crystal  space group  case  method  remark  result
wurtzite AlN  P63mc  sodium dopant on an aluminum site, charge +2, spin 1, about C3v symmetry, nucleus: Al with 4 N at 1.86 to 1.92 Å, 1.92 Å from the atom with the most spin, mean of 3 alike  DD-PBE0 on HSE06 geometries  the ground state is unsure; may be spin-contaminated  ²⁷Al C_Q 7.19 MHz; site spin magnetisation (Voronoi-cell integration) -0.002 electrons
4H-SiC  P63mc  Al on Si's site next to B on C's site, 4H polytype, charge +1, spin 1/2, on the hexagonal site of Si and the quasi-cubic site of C, about Cs symmetry, nucleus: Al with 3 C at 1.93 Å and 1 B at 2.38 Å, part of the defect, 2.38 Å from the atom with the most spin  HSE06  this charge is never the stable one; probably depends on the cell's size  ²⁷Al C_Q 27.9 MHz; EFG asymmetry parameter η 0.02; site spin magnetisation (Voronoi-cell integration) 0.000 electrons; s contribution to the site's PAW-sphere spin magnetisation -0.001 electrons; PAW-sphere p spin population of the atom 0.001 electrons; d-projected spin magnetization within the atom's PAW sphere 0.003 electrons
α-Al2O3  R-3c  interstitial W, charge +2, spin 1, about S6 symmetry, nucleus: Al with 6 O at 1.81 to 2.00 Å, 2.89 Å from the atom with the most spin, mean of 6 alike  r2SCAN on HSE06 geometries  -  ²⁷Al C_Q -2.66 MHz; site spin magnetisation (Voronoi-cell integration) 0.005 electrons
m-HfO2  -  complex formed by lithium at an interstitial site and an aluminum dopant on a hafnium site, charge +1, spin 1/2, about C1 symmetry, nucleus: Al with 5 O at 1.82 to 1.95 Å and 1 Li at 2.41 Å, part of the defect, 1.9 Å from the atom with the most spin  r2SCAN on HSE06 geometries  -  ²⁷Al C_Q 4.45 MHz; site spin magnetisation (Voronoi-cell integration) -0.005 electrons
monoclinic ZrO2  P21/c  complex formed by a chlorine dopant on an oxygen site and an aluminum dopant on a zirconium site, charge +1, spin 1/2, on the O site with 3 Zr at a mean 2.09 Å, about C1 symmetry, nucleus: Al with 5 O at 1.81 to 2.04 Å and 1 Cl at 2.31 Å, part of the defect, 3.16 Å from the atom with the most spin  HSE06  this charge is never the stable one  ²⁷Al C_Q -4.15 MHz; EFG asymmetry parameter η 0.82; site spin magnetisation (Voronoi-cell integration) -0.001 electrons